DFT results

Q: What does r²SCANh give for KNiO2 (C2/m) (remark: the magnetic order is undecided)?
A: The largest site-resolved magnetic moment is 0.78 μ_B, the volume magnetization μ_0M is 0.00 T and the energetic preference for ferromagnetism over the lowest-lying alternative ordering is 0.0 meV per magnetic atom.

Task: estimate the r2SCAN result for F3 In1 Ta1 (P-1).
Answer: crystal density 6.53 g cm⁻³, signed distance to the hull of all other phases (positive above) 43 meV/atom, E_coh 5.06 eV per atom and N(E_F) 0.09 per eV per atom

Task: estimate the r2SCAN result for Bi1 Sc1 Te3 (P2_1/m).
Answer: theoretical band gap 1.2 eV

Q: What does r²SCAN+rVV10 give for Bi1 Co3 (Pmna) (remark: the magnetic order is undecided)?
A: The magnetic moment is 1.3 Bohr magnetons per atom.

Task: estimate the r2SCAN result for MgIr2Zn5 (I4mm).
Answer: bulk elastic modulus 151 GPa

Q: What does r2SCAN give for Cu1 O5 Sc3 (P2_1/m)?
A: The crystal density is 4.43 g cm⁻³, the signed distance to the hull of all other phases (positive above) is 82 meV/atom and the E_coh is 6.57 eV per atom.

Task: estimate the r²SCAN+rVV10 result for In2 Sb4 Sn1 Zn1 (I-42m).
Answer: crystal density 5.69 g cm⁻³, signed distance to the hull of all other phases (positive above) 5 meV/atom and E_coh 2.84 eV per atom

Task: estimate the r2SCAN result for Co8 H15 Li13 Ni8 (I4/mmm).
Answer: crystal density 4.54 g cm⁻³, signed distance to the hull of all other phases (positive above) 52 meV/atom, E_coh 3.22 eV per atom and N(E_F) 0.33 per eV per atom

Task: estimate the r2SCAN result for Zr2SiO6 (P2/c).
Answer: heat of formation -3.5 eV per atom

Q: What does r²SCAN+rVV10 give for Rh2SbTe6 (Pbca)?
A: The crystal density is 7.83 g cm⁻³, the signed distance to the hull of all other phases (positive above) is 117 meV/atom, the E_coh is 3.52 eV per atom and the N(E_F) is 0.53 per eV per atom.

Q: What does r2SCAN give for Cr1 Ru3 Si2 (P-3m1)?
A: The crystal density is 9.05 g cm⁻³, the signed distance to the hull of all other phases (positive above) is -3 meV/atom and the E_coh is 5.85 eV per atom.

Q: What does HSE06 give for Ge1 S2 (I4_1)?
A: The magnetic moment is 0.0 Bohr magnetons per atom.

Task: estimate the r2SCAN result for Co8 Cu9 Se16 (I-42m).
Answer: crystal density 5.75 g cm⁻³, signed distance to the hull of all other phases (positive above) 75 meV/atom, E_coh 3.66 eV per atom and N(E_F) 0.28 per eV per atom

Task: estimate the r2SCAN result for the (103) surface of WCoBe (Imma).
Answer: surface energy 3.4 J/m^2

Task: estimate the r2SCAN result for Ba2 Ca1 Mn1 Se4 (P2/m).
Answer: volume 29 Å³/atom

Task: estimate the r2SCAN result for CrMn2Pd (I4/mmm).
Answer: crystal density 7.57 g cm⁻³, signed distance to the hull of all other phases (positive above) 16 meV/atom, E_coh 3.77 eV per atom and N(E_F) 0.39 per eV per atom

Task: estimate the r2SCAN result for Ca1 Ir1 La2 O6 (P2/c).
Answer: theoretical direct band gap 0.36 eV

Q: What does r²SCAN+U+rVV10 give for Bi2 Hf1 Ni1 O6 (P2_1/c)?
A: The crystal density is 9.84 g cm⁻³ and the signed distance to the hull of all other phases (positive above) is 58 meV/atom.

Q: What does r²SCAN+U give for Ca3 Co2 O5 (R-3m)?
A: The heat of formation is -2.4 eV per atom.

Task: estimate the r2SCAN result for Ba2Ge2Bi (Fmmm).
Answer: volume 36 Å³/atom

Q: What does r2SCAN give for BaTi4Cu2 (Cmmm)?
A: The volume is 22 Å³/atom.

As measured, MgSiO3 (enstatite, Pbca) has a formation enthalpy of -1550 kJ/mol (298 K).
Q: What does r2SCAN give for MgSiO3 (Fmmm)?
A: The heat of formation is -2.9 eV per atom.

Q: What does r2SCAN give for Al1 C2 Na1 O6 (R-3)?
A: The theoretical band gap is 5.5 eV.

Q: What does r²SCAN+rVV10 give for As3 Mn3 Mo1 (C2/m)?
A: The heat of formation is -0.3 eV per atom.